Calculated properties

At the rev-vdW-DF2 level, the band of the Si-H stretch of SiH bonded to three Si (2 modes per cell) at the reacting site after the step O-H* + O-MoO2Cl* → (O)2MoO2* + HCl (earlier: MoO2Cl2 binds at O-H and loses Cl as HCl) on Si(100)-(2×1), with one OH and one H on each dimer, and every OH on the same side of the row (1.2 nm² cell) (remark: not checked against measurements; the product may have lower forms) shows a per-cell infrared absorption intensity for light polarized normal to the surface of 21 km/mol.

According to PBEsol (partly with r²SCAN force constants) + T-matrix and Boltzmann transport, a nitrogen atom occupying an oxygen lattice site (N(O)) in bixbyite In₂O₃ (Ia-3) (defect charge -1, concentration 1e20 cm⁻³, carrier-phonon scattering not included) (remark: the same calculation in r2SCAN missed its lab check on dopants that give free carriers; the defect's scattering is probably a little low) has a phonon thermal conductivity at 300 K with defect-induced force-constant changes but no mass difference of 12.6 W/(m·K).

According to r²SCAN, a freestanding 0.71 nm (0001) film of hexagonal WC (P-6m2) (5 atomic planes, W termination on each side, ordered Cl adsorption on the top surface at 6.8 atoms nm⁻², [11-20] transport at 300 K) (remark: not checked against measurements; the adsorbed atoms are so close that they probably repel and overlap) has a ballistic Landauer conductance per width of 4.73 G₀/nm, a ballistic electrical conductance divided by cross-section area of 0.516 ×10¹⁵ S/m², a ratio of ballistic conductance per cross-sectional area to that of the bulk of 1.95, a conductivity ratio σ/σ_bulk assuming equal, constant relaxation times of 1.22 and a ballistic conductance relative to the clean film along the same crystal direction of 0.997.

At the LAK on r²SCAN geometries level, an O atom (bonded to 1 In and 3 Zn; 3.78 Å from the defect) at an O vacancy holding one H (charge -1; as H on metal; the missing O was bonded to 1 In and 3 Zn; nearest metals Zn at 1.7 Å, Zn at 1.9 Å, In at 2.1 Å, Zn at 2.6 Å and Zn at 2.9 Å) in a-InZnO (In:Zn = 1:5) (remark: such values missed their lab check; a learned potential made the glass; it may ionize in a larger cell; metals trap two of the electrons, and in HSE06 such forms are almost never as stable as charge +1) shows a ¹⁷O quadrupolar coupling constant C_Q of 1.68 MHz.

According to r²SCAN-D4/SMD//B3LYP-D4, Si–N bond cleavage in Si(NH₂)(OH)₂-N(SiH₃)₂ (a silicon nitride cluster model) by HF₂⁻ with NH₄⁺ in aqueous solution (extra explicit H2O: 3, etchant: 1 mol/L, preassociated, mechanism: associative) (remark: this method missed its lab check) has a relative Gibbs energy of the pre-reactive complex (25 °C, separated reactants as zero) of -7.8 kJ/mol, a Gibbs free energy change at 25 °C from the separated reactants to transition state 1 (Si-F bond-forming step) of 16.2 kJ/mol, a relative free energy ΔG of the adduct IM1 at 25 °C (separated reactants taken as zero) of -27.3 kJ/mol, a ΔG of TS2 vs. separated reactants (Si–F formation, 25 °C) of 6.4 kJ/mol, a ΔG(IM2) relative to isolated reactants (adduct, T = 25 °C) of -25.7 kJ/mol and a Gibbs energy ΔG of transition state 3 (hydrogen transfer step) with respect to infinitely separated reactants at 25 °C of -10.7 kJ/mol.

At the G0W0@ωB97X-D3(BJ)//ωB97X-D3(BJ) level, gaseous Ir(acac) (name: (acetylacetonato)iridium) (remark: not checked against measurements) shows an IE of occupied level 13, numbered from the top with degenerate levels merged of 14.9 eV, an IE of occupied level 14, numbered from the top with degenerate levels merged of 15.1 eV, an IE of occupied level 15, numbered from the top with degenerate levels merged of 15.4 eV, an IE of occupied level 16, numbered from the top with degenerate levels merged of 16.4 eV, an IE of occupied level 17, numbered from the top with degenerate levels merged of 17.1 eV and an IE of occupied level 18, numbered from the top with degenerate levels merged of 18.4 eV.

According to HSE06 on r²SCAN geometries, a Ga atom (bonded to 4 O at 1.81 to 1.90 Å) (the lower in coupling of 2 such) in amorphous Ga-Zn oxide (Ga:Zn = 2:1) (defect-free, quenched sample 8) (remark: such values missed their lab check; a learned potential made the glass) has a ⁷¹Ga quadrupolar coupling constant C_Q of -9.6 MHz.

According to r²SCAN, a Zn atom (bonded to 2 O and 1 H; to 3 O without the defect; 1.71 Å from the defect) at an O vacancy holding one H (charge +1; as H on metal; the missing O was bonded to 2 Ga and 1 Zn; nearest metals Ga at 1.8 Å, Zn at 2.0 Å, Ga at 2.8 Å, Ga at 3.5 Å and Ga at 3.6 Å) in a-GaZnO (Ga:Zn = 1:1) (remark: not checked against measurements; a learned potential made the glass; without the cell's charged background, about 0.2 eV higher per unit of positive charge; with the core hole its sign may differ) has an initial-state Zn 1s core-level shift (CLS) from the mean Zn binding energy in the defect-free film of 1.41 eV and an initial-state zinc 1s core-electron binding energy minus that of the same atom without the defect of 0.65 eV.

According to ωB97M-V//r²SCAN+rVV10, the ligand transfer O* + COF2 → O-COF* + F*, which hands F to a top Zr atom (originally bonded to 6 O) on bare monoclinic ZrO2(-111) (1.33 nm² cell) (remark: not checked against measurements; a higher saddle may lie on the way; a lower path may exist; the ligand ends on another atom; the saddle covers only a later part of the step) has an intrinsic barrier from the adsorbed state of 0.18 eV and a ΔE_TS (relative to the separated reactants) of -1.67 eV.

At the HSE level, B on C's site next to Be on C's site in C (Fd-3m) (in its lowest form at each charge) (remark: the pair may not be bound) shows a trace of the relaxation volume tensor for q = -2, E_F at the VBM of 5.9 Å³, an Ω_rel for q = -2 with E_F at the conduction-band minimum of 4.1 Å³, a strain derivative of the defect formation energy, dE_f/dε, for biaxial tension in the (001) plane, q = -2, E_F at the VBM of -302 meV/%, a lowest slope of formation energy vs. tensile strain among defect orientations, uniaxial stress along [110], charge -2, Fermi level at the valence band maximum of -184 meV/% and a max. dE_f/dε over orientations (uniaxial stress ∥ [110], tensile ε > 0, q = -2, E_F = E_VBM) of -115 meV/%.

According to DD-r²SCAN, a sulfur–vacancy defect pair (S(N)–V(Ga)) in GaN (lowest-energy configuration for each charge state) (remark: not checked against measurements) has an acceptor level (0/−1) above E_v of 1.82 eV, a pressure dependence of the (0/-1) level above E_V, d(E_T − E_V)/dP of -1 meV/GPa and a pressure coefficient of the energy separation from the (0/-1) level up to the CBM of 39 meV/GPa.

According to LAK on r²SCAN geometries, an H atom (neighbours Ga at 1.59 Å (which has 4 O); nearest O at 2.53 and 2.57 Å) at an O vacancy with one H 2.3 Å away (charge 0; as H on metal; the missing O was bonded to 3 Ga; the metals nearest to the vacant site are Ga at 1.6 Å, Ga at 1.7 Å, Ga at 1.9 Å, Zn at 3.2 Å and Ga at 3.3 Å) in a-GaZnO (Ga:Zn = 5:1) (remark: a learned potential made the glass; this form is never the stable one in HSE06) has a site-projected s spin magnetisation (PAW sphere) of 0.004 electrons.

At the r²SCAN+rVV10 level, the reaction Si-H* + WF6 → Si-WF5* + HF (ligand exchange on a hydrogen-ended surface) on 4H-SiC(0001), with one H on each top Si atom (simulation cell of area 0.98 nm²) (remark: on the hexagonally stacked one of this polytype's two terraces) shows a new W-Si bond length in the product of 2.80 Å.

At the GGA-PBEsol level, the band of the torsion of CH3 bonded to N (mixed with the Hf-N stretch of N bonded to two C and Hf; one mode per cell) at the reacting site after the step N-H* + Hf(NEtMe)4 → N-Hf(NEtMe)3* + HNEtMe on α-cristobalite SiO₂(101) surface with 4.9 NH₂/nm² (simulation cell of 1.6 nm²) (remark: not checked against measurements; one of several forms of this termination; the product may have lower forms; rough, from few k-points) shows an IR intensity per cell summed over both in-plane directions of 12 km/mol.

According to RPBE, lattice diffusion of Zr in fcc Cu (remark: the same calculation in r2SCAN missed its lab check) has a substitutional Zr energy relative to the most stable Zr site there of 0.00 eV and an excess energy of the Zr_Cu–V_Cu defect complex over the most favorable Zr state there of 0.81 eV.

At the HSE level, an O vacancy with added S near the interface of amorphous ZrO2 on amorphous Al2O3 (0.1 Å into the amorphous Al2O3 from interface 1) (remark: one site in one model) shows a total spin moment in charge state +4 of 0.00 μ_B, a shortest bond distance from the S atom, to a neighbouring O, charge state +4 of 1.571 Å and an IAO atomic charge of S for the defect in charge state +4 of 0.91 e.